DFT results

hcp Mg (P63/mmc) was studied in PBEsol (remark: doubtful), where its average Fermi velocity equals 9.198 10⁵ m/s.
TaMoCN (P3m1) was studied in r2SCAN (remark: doubtful), where its average Fermi velocity equals 3.605 10⁵ m/s.
CsAu2 (P6/mmm) was studied in PBE+D3 (remark: doubtful), where its average Fermi velocity equals 9.287 10⁵ m/s.
Within rev-vdW-DF2, NaSn (P4/mmm) is found to have an average Fermi velocity of 10.03 10⁵ m/s.
Within PBEsol, Au2AgSn (P-6m2) (remark: doubtful) is found to have an average Fermi velocity of 7.570 10⁵ m/s and an ωp ∥ c of 6.479 eV.
D022 VAl3 (I4/mmm) (+1% biaxial strain in the (001) plane) was studied in r2SCAN, where its average Fermi velocity equals 2.221 10⁵ m/s, its total energy per atom referenced to zero strain equals 2.889 meV/atom and its mean in-plane stress (negative in compression) equals 3.123 GPa.
Within PBEsol, Ti2PtAl (P3m1) (lattice parameters set to Ti2CuAl values) (remark: doubtful) is found to have an average Fermi velocity of 2.726 10⁵ m/s.
L12 YIn3 was studied in PBEsol (remark: doubtful), where its average Fermi velocity equals 6.423 10⁵ m/s.
Within WC, B2 CaPd (remark: doubtful) is found to have an average Fermi velocity of 4.490 10⁵ m/s.
Within PBEsol, ZnGa2 (Fm-3m) (remark: doubtful) is found to have an average Fermi velocity of 13.17 10⁵ m/s.
ZrS (P4/nmm) (+2.25% shear, axes [100] and [001]) was studied in LDA (remark: doubtful), where its average Fermi velocity equals 5.036 10⁵ m/s.
Within PBEsol, NiAs-type ZrTe (remark: doubtful) is found to have an average Fermi velocity of 3.262 10⁵ m/s, an orientationally averaged unscreened plasma frequency of 2.688 eV and an ωp ∥ c of 2.762 eV.
TaAl (Pm-3m) was studied in PBEsol (remark: doubtful), where its average Fermi velocity equals 4.651 10⁵ m/s.
Within PBE, hexagonal close-packed La (remark: doubtful) is found to have an average Fermi velocity of 2.821 10⁵ m/s.
nickeline (NiAs) (P63/mmc) (at 5 GPa) was studied in WC (remark: doubtful), where its average Fermi velocity equals 5.602 10⁵ m/s.
Within PBEsol, B2 IrAl (Pm-3m) (8 GPa) is found to have an average Fermi velocity of 4.126 10⁵ m/s, an orientationally averaged unscreened plasma frequency of 4.361 eV and a bulk resistivity × MFP, directional mean of 23.57 10⁻¹⁶ Ω m².
TiAl (I4_1/amd) was studied in PBEsol, where its average Fermi velocity equals 2.921 10⁵ m/s, its arithmetic mean of the Voigt and Reuss shear moduli equals 55.19 GPa, its E_VRH equals 143.2 GPa, its elastic constant C11 equals 163.0 GPa, its elastic constant C12 equals 146.4 GPa and its elastic constant C13 equals 52.74 GPa. Experiment gives TiAl (P4/mmm) a shear modulus of 66 GPa and a Young's modulus of 176 GPa (polycrystal, 298 K, stoichiometric binary).
Within optB88-vdW, hcp Re (P6_3/mmc) (7.5 GPa) (remark: doubtful) is found to have an average Fermi velocity of 5.191 10⁵ m/s.
Within PBEsol, SnSb (Fm-3m) (lattice parameters set to SnAs values) is found to have an average Fermi velocity of 15.71 10⁵ m/s, an orientationally averaged unscreened plasma frequency of 9.803 eV and a bulk resistivity × MFP, directional mean of 8.374 10⁻¹⁶ Ω m².
hcp Cd (P63/mmc) was studied in PBEsol (remark: doubtful), where its average Fermi velocity equals 13.41 10⁵ m/s.
L21 TiRu2Al (lattice parameters set to WRu2Al values) was studied in LDA, where its average Fermi velocity equals 3.390 10⁵ m/s.
hexagonal PdTe was studied in AM05 (remark: doubtful), where its average Fermi velocity equals 5.128 10⁵ m/s.
Within WC, LiIr (P-6m2) (remark: doubtful) is found to have an average Fermi velocity of 4.926 10⁵ m/s.
YC2 (P6/mmm) (lattice parameters set to YB2 values) was studied in LDA (remark: doubtful), where its average Fermi velocity equals 6.416 10⁵ m/s.
Within PBEsol, PtBi (P6_3/mmc) (lattice parameters set to PtSn values) (remark: doubtful) is found to have an average Fermi velocity of 8.848 10⁵ m/s.
cubic ReO3 (Pm-3m) (-3% biaxial strain in the (111) plane) was studied in AM05, where its average Fermi velocity equals 9.031 10⁵ m/s, its total energy per atom referenced to zero strain equals 23.76 meV/atom and its mean in-plane stress (negative in compression) equals -9.647 GPa.
Within PBE, CoTi2 (Fm-3m) (remark: doubtful) is found to have an average Fermi velocity of 2.743 10⁵ m/s.
Within PBEsol, alpha-NiS ([1-100] axis strained by -2.4%, remaining dimensions unchanged) (remark: doubtful) is found to have an average Fermi velocity of 3.429 10⁵ m/s.
hcp Ag (P6_3/mmc) was studied in MS2 (remark: doubtful), where its average Fermi velocity equals 12.79 10⁵ m/s.
Within LDA, SrPb (Cmcm) (remark: doubtful) is found to have an average Fermi velocity of 4.327 10⁵ m/s.
beta-PdCu (+1.5% biaxial strain parallel to (110)) was studied in PBE, where its average Fermi velocity equals 3.786 10⁵ m/s and its total energy per atom referenced to zero strain equals 3.847 meV/atom.
Within PBEsol, NiZn3 (P4/mmm) (lattice parameters set to NiCu3 values) (remark: doubtful) is found to have an average Fermi velocity of 6.702 10⁵ m/s.